Computed values

| Formula | Space group | System | Functional | Remark | Result |
|---|---|---|---|---|---|
| Be-doped rock-salt CaO (2 Be replacing Ca in 16 formula units) | - | single SQS realization in space group P1̄, no external stress, a ≤ b ≤ c in the pseudocubic frame | DFT (LDA) | the same calculation in PBEsol on the r2SCAN+rVV10 structure missed its lab check | optical dielectric constant along the a axis 3.73; high-frequency dielectric constant along b 3.73; ε∞ (E ∥ c) 3.72 |
| alpha-Al2O3 | R-3c | interstitial Fe, net spin 1 μB at charge -1 and 2 μB at charge -2 | DFT-HSE06 | one charge is never the lowest (negative U); the spin is unsure; a lower electronic state was found; from an extrapolated curve; such values missed their lab check | E_rel (q = -2, from the q = -1 geometry) 2.61 eV |
| AlN(0001), with OH on three in four of the top Al atoms and H2O on the rest | - | N atom (bonded to 2 C and Hf) of intact adsorbed Hf(NMe2)4, coverage 1.00 per nm² | HSE06 ΔSCF on r2SCAN+rVV10 geometries | its lab check passed, but had no case like this; the slab has an unscreened polarization field; the surface is metastable, as it has a lower form; the slab's own field lowers the top's lines by roughly 0.55 eV against the substrate's; at best metastable, as a reacted form is lower | N 1s binding energy (referenced to the vacuum level of the adsorbate-free surface, calibrated to one measured line) 402.09 eV; EB(N 1s) − EB(substrate N 1s) 0.20 eV |
| amorphous oxide with a metal composition of In:Ga:Zn = 1:1:4 | - | Zn atom (bonded to 4 O; 3.72 Å from the defect) at an O vacancy (charge 0; the missing O was bonded to 2 In and 2 Zn; nearest metals In at 1.5 Å, Zn at 1.8 Å, Zn at 2.2 Å, Ga at 3.0 Å and In at 3.1 Å) | HSE06 on r2SCAN geometries | such values missed their lab check; a learned potential made the glass; the sign means little, as η is near 1 | nuclear quadrupole coupling constant C_Q of ⁶⁷Zn 18.1 MHz |
| baddeleyite-type hafnium(IV) oxide | - | (Nb(Hf)–S(O)) defect complex, net charge 0, electron spin 1/2, host O site with 3 bonds to Hf averaging 2.08 Å, symmetry close to C1 | r2SCAN on HSE06 geometries | - | total spin population on the Hf atoms 0.06 electrons; total spin population on the Nb atoms 0.72 electrons; total spin population on the O atoms 0.19 electrons; total spin population on the S atoms 0.03 electrons |
| bare (110) surface of RuAl | - | ordered monolayer of the phosphonic acid C10H6F17O3P (R-PO(OH)2 → RPO3H* + ½ H2, R = 1H,1H,2H,2H-perfluorodecyl), 2.28 molecules per square nanometre, with 2 in the computational cell | rev-vdW-DF2 | r2SCAN+rVV10's magnetism here may be an artefact | number of gauche defects in the tails 1 per cell; average number of bonds to the surface 2 per molecule; average adsorbate–substrate bond length d(O–Al) 1.91 angstrom; O(molecule)–Ru(surface) bond length 2.32 angstrom |
| clean (1̄11) face of ZrO₂ in the monoclinic phase | - | C atom (bonded to N and 3 C; one of 2 alike) of intact adsorbed SiH2(NHtBu)2, θ = 0.75 nm⁻² | HSE06 ΔSCF on r2SCAN+rVV10 geometries | not checked against measurements | core-level C 1s binding-energy shift (relative to C bonded to N and 3 C in gaseous SiH2(NHtBu)2) -0.34 eV |
| COOH* → CO₂* + H* on Si/Ti-terminated Ti₅Si₃(0001) | - | - | r2SCAN+rVV10//rev-vdW-DF2 | the same calculation in rev-vdW-DF2 missed its lab check; run without spin, with rev-vdW-DF2's change with spin added; the program warned about an electronic state | activation energy from the adsorbed reactant 0.78 eV |
| Ir interstitial in a-La₂O₃ | - | q = +1, EF = Eg/2 above the VBM, average of the lowest-energy sites of all cells | DD-PBE0 on r2SCAN geometries | not checked against measurements; a learned potential made the glass; the glass settled further in some cells | solution energy referenced to the isolated Ir atom -5.29 eV |
| atomic F adsorbed on Rh(111) precovered with 11.9 Zn per nm² | - | 1.01 nm² cell | r2SCAN+rVV10//rev-vdW-DF2 | the same calculation in rev-vdW-DF2 missed its lab check on clean surfaces; the surface itself rearranges; the layer rearranges into a higher form than its reference, and a lower one may exist; the slab's lower magnetic state isn't used | ΔE_ads (negative for stable adsorption) -4.47 eV; shift in adsorption energy vs. the clean surface (positive if weaker) -0.72 eV |
| amorphous In-Ga-O with In:Ga = 1:5 | - | O atom (neighbours Ga at 1.83 Å (which has 4 O), Ga at 1.92 Å (5 O), Ga at 2.05 Å (5 O)), defect-free, melt-quenched sample 1, broadened by 1 eV, energy scale aligned to the experimental peak of ZnO | LAK with a full core hole on r2SCAN geometries | such values missed their lab check; a learned potential made the glass | O K-edge onset energy (σ = 0.25 Mb) 532.16 eV; E_centroid (O K-edge XAS, 528–548 eV) 538.76 eV; photon energy of the 1st of 2 absorption maxima at the oxygen K edge 534.4 eV; O K-edge XAS peak position (peak 2 of 2) 540.7 eV |
| a-Ga₂O₃ | - | Ga atom (neighbours O at 1.82, 1.88 and 1.92 Å; H at 1.54 Å; nearest metal Ga at 3.15 Å; 1.54 Å from the defect) at an O vacancy holding one H (charge -1; as H on metal; the missing O was bonded to 3 Ga; nearest metals Ga at 1.7 Å, Ga at 1.9 Å, Ga at 2.1 Å, Ga at 3.1 Å and Ga at 3.3 Å) | HSE06 ΔSCF on r2SCAN geometries | not checked against measurements; a learned potential made the glass; metals trap two of the electrons; includes a lasting rearrangement of the glass; without the cell's charged background, about 0.2 eV higher per unit of positive charge | ΔEB(Ga 2p) with respect to the pristine-film Ga average -0.40 eV |
| GeCl(NH₂)₃ + NH₃ → Ge(NH₂)₄ + HCl (gas-phase protonolysis) | - | - | transition-state theory with Eckart tunneling on r2SCAN-D4//ωB97X-D3(BJ) | the same calculation in ωB97M-V missed its lab check on rates | base-10 logarithm of the limiting high-pressure rate constant k∞ in cm³ molecule⁻¹ s⁻¹ at 100 °C -19.8; base-10 logarithm of the limiting high-pressure rate constant k∞ in cm³ molecule⁻¹ s⁻¹ at 200 °C -17.8; base-10 logarithm of the limiting high-pressure rate constant k∞ in cm³ molecule⁻¹ s⁻¹ at 300 °C -16.6; base-10 logarithm of the limiting high-pressure rate constant k∞ in cm³ molecule⁻¹ s⁻¹ at 400 °C -16.0 |
| amorphous oxide with a metal composition of In:Ga:Zn = 5:1:6 | - | O atom (bonded to 2 In and 2 Zn; 3.37 Å from the defect) at an O vacancy (charge +2; the missing O was bonded to 1 In and 2 Zn; nearest metals In at 2.2 Å, Zn at 2.7 Å, Zn at 2.8 Å, Zn at 2.8 Å and Zn at 3.0 Å) | DFT-r2SCAN | such values missed their lab check; a learned potential made the glass; includes a lasting rearrangement of the glass | oxygen-17 quadrupolar coupling C_Q 1.75 MHz; quadrupolar asymmetry 0.32 |
| the aqueous cleavage of the Si-O bond of Si(CH3)(OH)2-OH (a cluster model of a low-k organosilicate) by OH⁻ | - | 3 further explicit waters, etchant at 1 mol/L, associative path | ωB97M-V/SMD//B3LYP-D4 | this method missed its lab check | free energy of the pre-reaction complex with respect to the isolated reactants at 25 °C 0.9 kJ/mol; ΔG of TS1 for Si-O bond formation at 25 °C with respect to the separate reactants 47.7 kJ/mol; free energy of the adduct intermediate relative to the isolated reactants at 25 °C 35.8 kJ/mol; Gibbs free energy change ΔG on going from the separated reactants to the second TS (Si–O scission) at 25 °C 48.5 kJ/mol; ΔG of the product complex vs. separated reactants (25 °C) 0.7 kJ/mol |
| amorphous In-Ga-O with In:Ga = 3:1 | - | O atom (bonded to 4 In; 2.77 Å from the defect) (the lower in coupling of 2 such) at an O vacancy holding two H (charge +2; as one H on metal and a hydroxyl; the missing O was bonded to 3 In and 1 Ga; nearest metals In at 2.1 Å, Ga at 2.2 Å, In at 2.2 Å, In at 2.5 Å and In at 3.4 Å) | DFT-r2SCAN | such values missed their lab check; a learned potential made the glass | oxygen-17 quadrupolar coupling C_Q -1.76 MHz; quadrupolar asymmetry 0.45 |
| Sn(CH₃)₄ + HI → Sn(CH₃)₃I + CH₄ (gas-phase protonolysis) | - | - | CCSD(T)//ωB97X-D3(BJ) | the same calculation in ωB97M-V missed its lab check on activation energies; its basis overbinds saddles with such heavy atoms, so the barrier is probably too low | singlet TS enthalpy relative to isolated reactants (T = 298 K) 81.1 kJ/mol |
| wurtzite AlN with Sr on 25% of the cation sites and Sn on 25% of the cation sites | - | stress-free, one quasi-random Al24Sr12Sn12N48 cell, uniform polarization reversal through the layered hexagonal structure | HSE06 on r2SCAN+rVV10 geometries | - | computed VBM–CBM gap (at the transition state) 1.32 eV |
| decomposition of SiH₂I₂* to SiH₂I* + I* over silicon-terminated NiSi₂(111) with preadsorbed chlorine (8.7 atoms/nm²) | - | surface cell area 1.15 nm² | rev-vdW-DF2 | this method missed its lab check on clean surfaces' barriers; the barrier may be too high, as the path starts above the reactants' lowest state; the surface itself rearranges; the layer rearranges into a higher form than its reference, and a lower one may exist | transition-state energy relative to the gas-phase reactant 2.06 eV |
| bare r-TiO₂(110) (rutile phase) | - | C atom (in CH3; bonded to 3 H, and to Ti of the surface) of the adsorbed product of the step AlMe3 → AlMe2* + Me*, θ = 0.87 nm⁻² | HSE06 ΔSCF on r2SCAN+rVV10 geometries | its lab check passed, but had no case like this; the product may have lower forms | C 1s binding energy (referenced to the vacuum level of the adsorbate-free surface, calibrated to one measured line) 288.50 eV |
| one Ir adatom at the A step of Pt(111), the step with a square microfacet | - | - | transition-state theory on r2SCAN+rVV10 with PBEsol's prefactor | this method missed its lab check on barriers; functionals disagree on its spin; the slab's magnetism may be an artefact | Γ_edge per path for hops along the step foot at 25 °C 8.4e-06 s⁻¹; Γ_edge per path for hops along the step foot at 100 °C 0.029 s⁻¹; Γ_edge per path for hops along the step foot at 250 °C 320 s⁻¹; Γ_edge per path for hops along the step foot at 400 °C 55000 s⁻¹ |
| SiO2 on Si(001) | - | Si dangling bond (backed by three Si, a centre of the Pb family) near the interface, 0.9 Å into the Si from interface 1, total charge 0, reaction: Si-H + H′2 → Si-H′ + HH′ | DFT-r2SCAN | one path at one site in one model; only H's modes are counted; the same calculation in HSE06 missed its lab check | zero-point vibrational energy (ZPVE) correction to the forward barrier height, with H -0.018 eV; change in forward barrier height due to zero-point energy, deuterated -0.013 eV; zero-point contribution to the barrier of the back reaction with hydrogen -0.034 eV; ΔZPE‡_rev (D) -0.024 eV; ZPE correction to ΔE_rxn with ordinary hydrogen (protium) 0.016 eV; ZPE correction to the reaction energy (D) 0.012 eV |
| polar o-Hf₀.₅Zr₀.₅O₂ co-doped on the cation sublattice with Ga (6.25%) and P (6.25%) | - | zero stress, one Hf₁₄Zr₁₄Ga₂P₂O₆₄ special quasirandom structure (SQS) | r2SCAN+rVV10 | - | εr^S (static, mean) 24.0; static dielectric tensor component ε11 at fixed strain, with 1 along the long axis a 19.7; κ along b (static, fixed strain) 24.1; static relative permittivity εr along the polar c-axis at constant strain 28.2 |
| model 2 of the GeO₂/Ge(001) interface | - | O atom (bonded to 2 Ge at 1.77 to 1.80 Å with an angle of 134°; 3.5 Å from the defect's centre; 0.3 Å into the Ge from the interface) at a Ge dangling bond (backed by three Ge) (charge -1; 2.0 Å into the Ge from the interface) in a stack | PBEsol ΔSCF on HSE06 geometries | atoms' shifts narrowly missed their lab check; one small model of the interface | O 1s BE shift vs. the same atom without the defect -0.34 eV; O 1s initial-state shift referenced to the same atom without the defect -0.30 eV; screening part of the defect-induced O 1s core-level shift (same atom, with vs. without the defect) -0.04 eV |